Relaxed structures from a DFT study of the reaction NH3* → NH2* + H* on Al/Co-terminated CoAl(110) precovered with 6.6 Al(CH3) per nm²

They can include metastable forms and reference structures, such as a clean host or a free molecule. Learned potentials proposed many of the starting structures, and made any amorphous part.

A slab (Al38C6Co32H18), relaxed in rev-vdW-DF2 with the first 32 atoms held:
94
Lattice="9.8332 0 0 -3.2777 9.2708 0 0 0 22.5" pbc="T T F"
Al 0 0 6
Co 2.458 0 6
Al 4.917 0 6
Co 7.375 0 6
Co -0.819 2.318 6
Al 1.639 2.318 6
Co 4.097 2.318 6
Al 6.555 2.318 6
Al -1.639 4.635 6
Co 0.819 4.635 6
Al 3.278 4.635 6
Co 5.736 4.635 6
Co -2.458 6.953 6
Al 0 6.953 6
Co 2.458 6.953 6
Al 4.917 6.953 6
Co 0.819 1.159 8.007
Al 3.278 1.159 8.007
Co 5.736 1.159 8.007
Al 8.194 1.159 8.007
Al 0 3.477 8.007
Co 2.458 3.477 8.007
Al 4.917 3.477 8.007
Co 7.375 3.477 8.007
Co -0.819 5.794 8.007
Al 1.639 5.794 8.007
Co 4.097 5.794 8.007
Al 6.555 5.794 8.007
Al -1.639 8.112 8.007
Co 0.819 8.112 8.007
Al 3.278 8.112 8.007
Co 5.736 8.112 8.007
Co 2.451 0.016 10.005
Al 4.92 0.008 10.006
Co -0.813 2.302 10.006
Al 1.627 2.325 10.027
Co 4.084 2.32 10.015
Al 6.552 2.31 10.006
Al -1.638 4.645 10.001
Co 0.842 4.628 10.014
Al 3.269 4.642 10.028
Co 5.725 4.649 10.01
Al -0.001 6.944 10.001
Co 2.469 6.94 10.01
Al 4.925 6.946 10.028
Co 7.352 6.96 10.014
Al -3.266 9.264 10.027
Co 4.11 9.269 10.015
Co -0.82 5.794 11.935
Al 8.211 1.146 12.024
Al 3.26 1.172 12.023
Co 7.354 3.446 11.959
Al -0.089 3.521 12.021
Al 4.931 3.466 11.969
Al -1.55 8.068 12.02
Co 0.84 8.144 11.959
Al 3.262 8.123 11.968
Co 0.819 1.159 12.107
Co 5.736 1.159 12.111
Co 2.429 3.498 12.111
Al 6.605 5.738 12.123
Co 4.097 5.794 12.102
Al 1.589 5.851 12.123
Co 5.765 8.091 12.11
Al 6.685 2.441 13.923
Al 1.508 9.151 13.922
Al 1.434 2.458 13.982
Al 3.432 4.524 13.974
Al 4.761 7.067 13.972
Al -3.072 9.129 13.981
C 7.005 2.441 15.868
C 0.945 2.813 15.87
C 3.909 4.19 15.871
C 4.274 7.413 15.864
C -2.588 8.763 15.868
C 1.181 9.163 15.867
H 0.851 3.901 16.025
H -2.498 7.674 16.018
H 3.794 0.734 16.126
H 7.661 1.596 16.14
H -0.025 2.358 16.113
H 3.9 3.113 16.093
H 4.912 4.574 16.109
H 3.267 7.036 16.097
H 4.288 8.491 16.081
H -1.618 9.213 16.117
H 7.516 3.368 16.175
H 0.679 8.234 16.182
H 5.376 0.008 16.46
H 6.085 2.341 16.459
H 1.68 2.434 16.594
H 3.198 4.671 16.559
H 4.976 6.93 16.56
H 6.509 9.14 16.593
